DFT results

Compound & Case & Functional & Remark & Result \\
\hline
CH₃CH₂CH₃(a) → CH₃CHCH₃(a) + H(a) on the Al-terminated (100) face of NiAl & - & optB88-vdW//rev-vdW-DF2 & not checked against measurements & ΔE of reaction with adsorbates at infinite separation -0.61 eV \\
amorphous Ga-Zn oxide (Ga:Zn = 5:1) & Ga atom (bonded to 4 O; 3.37 Å from the defect) at interstitial H (charge -1; as H on metal; nearest metals Ga at 1.7 Å, Ga at 1.9 Å, Ga at 2.7 Å, Ga at 3.3 Å and Ga at 3.4 Å) & r²SCAN & not checked against measurements; a learned potential made the glass; usually not the lowest form at this charge; without the cell's charged background, about 0.2 eV higher per unit of positive charge; with the core hole its sign may differ & initial-state Ga 1s core-level shift (CLS) from the mean Ga binding energy in the defect-free film 0.11 eV; Ga 1s binding energy shift without final-state effects, relative to the same atom in the absence of the defect -0.10 eV \\